DFT results

[r2SCAN] Mg4TiN4 (P-1), (10-1) surface, ending in Mg over N, Mg, N, Mg and MgN: out-of-plane displacement of outer magnesium atoms (positive away from the slab centre) = -0.16 Å
[PBE0] monoclinic hafnium oxide (P2₁/c), Zr replacing Hf next to La replacing Hf (Zr_Hf–La_Hf) (remark: the host may rearrange around La_Hf(+2)): E_bind (positive = bound) for La_Hf²⁺ + Zr_Hf⁰ ⇌ (La_Hf-Zr_Hf)²⁺ = -0.02 eV
[r2SCAN] LaPt₂ZnSi (lanthanum platinum zinc silicide) (P4/nmm), (001) slab, terminated by 2 Zn over Pt: work function Φ = 3.46 eV
[r2SCAN+rVV10] Ba₅Bi₃O (barium bismuth oxide) (I4/mcm), (001) slab, terminated by 0.5 Ba (out of 2 Ba) over BaBi₂, from the bulk band edges: ionization potential = 2.20 eV
[r2SCAN with HSE06 band edges] MgTe₂O₅ (Pbcn), O interstitial (Oᵢ) (remark: further charges may be stable): zero-phonon transition energy for electron capture by the q = -1 defect = 1.95 eV, lattice reorganization energy λ (e⁻ capture, initial q = -1) = 0.68 eV, luminescence peak if a centre of charge -1 captures an electron radiatively = 1.28 eV, spectral width of the emission at room temperature (e⁻ capture, initial q = -1) = 0.62 eV
[r2SCAN+U] Al4V2O9 (P-3c1): Al–O nearest-neighbor distance = 1.86 Å, V–O nearest-neighbor distance = 1.97 Å
[HSE06] rocksalt barium selenide (Fm-3m), (210) slab, terminated by half a plane of BaSe over BaSe, from the bulk band edges: ionization potential = 4.88 eV [experiment: BaSe (cubic, Fm-3m): ionisation energy = 4.7 eV (298 K, photoelectric threshold)]
[r2SCAN with HSE06 band edges] neodymium gallium borate (NdGa₃(BO₃)₄) (R32), vacancy on the B sublattice (V_B), Wyck. 9e, frac. coords [0.44, 0, 0.5]: zero-phonon transition energy for electron capture by the q = -1 defect = 3.36 eV, lattice reorganization energy λ (e⁻ capture, initial q = -1) = 3.51 eV, ⟨ħω⟩ (e⁻ capture, initial q = -1) = 53 meV, classical electron capture barrier ΔEb (initial charge -1) = 0.00 eV
[PBE0] zircon (ZrSiO₄), vacancy on the O sublattice next to Al replacing Si (V_O–Al_Si): (2+/+) thermodynamic transition level above the valence band edge = 0.97 eV, (+/0) thermodynamic transition level above the valence band edge = 4.32 eV, (0/-) thermodynamic transition level above the valence band edge = 4.44 eV, (-/2-) thermodynamic transition level above the valence band edge = 6.66 eV
[r2SCAN] Ag₂ZnSiO₄ (Pc), (10-1) slab, terminated by O over Ag₂ZnSi, from the bulk band edges: electron affinity (EA) = 5.32 eV
[r2SCAN with HSE06 band edges] Ge7Si9 (Pm), Sb on Ge's site, site 1a at 0.63 0 0.63 (remark: further charges may be stable): (+/0) thermodynamic transition level above the valence band edge = 0.96 eV, (+/0) thermodynamic transition level below the conduction band edge = 0.03 eV
[r2SCAN+rVV10 with HSE06 band edges] TlDySe₂ (thallium dysprosium selenide) (R-3m), Zr replacing Dy (Zr_Dy), growth conditions giving the lowest defect formation energy: defect formation energy E^f for a mid-gap Fermi level = 0.44 eV
[r2SCAN+rVV10] Ba₁₂FeSi₃S₂₀ (Pm), (010) slab, terminated by 2 Ba over 2 S, from the bulk band edges: ionization potential = 3.32 eV
[HSE06] CdZn₄Te₄Se (Imm2), (100) slab, terminated by CdZn₄Te₄Se over CdZn₄Te₄Se, from the bulk band edges: ionization potential = 5.71 eV
[r2SCAN with HSE06 band edges] Y3CuSiS7 (P63), Ho on Y's site, in the growth that favours it most: defect formation energy of the +2 charge state for EF at the valence band edge = 0.62 eV, defect formation energy of the +1 charge state for EF at the valence band edge = -0.04 eV, defect formation energy of the 0 charge state for EF at the valence band edge = 0.07 eV
[r2SCAN] α-Cr₅Al₈, (02-21) slab, terminated by Al over 2 Cr and, on the other side, terminated by Cr over CrAl₂: average surface energy = 1.62 J m-2, average tensile surface stress (τ11 + τ22)/2 = 0.9 N/m